Simulation summary

DFT (PBEsol) predicts that AlIn4N6Sc [P3m1] (at 10 GPa) has a lowest zone-centre optic mode frequency (negative when imaginary) of 44.98 cm^-1.
DFT (PBE) predicts that purple plague (Al2Au) has an incompressibility of 107 GPa.
DFT (PBEsol) predicts that B2La [P6/mmm] has a unit-cell edge length a of 3.294 Å, a lattice constant c of 4.261 Å, a mass per unit volume of 6.657 g/cm^3, a mean nearest-neighbour (NN) spacing of 2.220 Å, a smallest first-neighbour distance of boron of 1.902 Å and a first-shell B bond distance (max.) of 1.902 Å.
MACE-MPA-0 (machine-learned potential) gives Al3AsP2 [P3m1] (remark: without LO-TO splitting) a maximum zone-center phonon frequency (no LO-TO splitting) of 430 cm^-1.